First-principles data

HSE06 on r2SCAN geometries predicts that an O atom (bonded to 1 In, 1 Ga and 2 Zn; to 1 In, 2 Ga and 1 Zn without the defect; 2.25 Å from the defect) at an O vacancy (charge 0; the missing O was bonded to 1 In, 1 Ga and 2 Zn; nearest metals Ga at 1.7 Å, Zn at 1.8 Å, Zn at 2.3 Å, In at 2.4 Å and Zn at 3.2 Å) in amorphous InGaZnO4 (remark: such values missed their lab check; a learned potential made the glass) has a ¹⁷O C_Q of 3.53 MHz.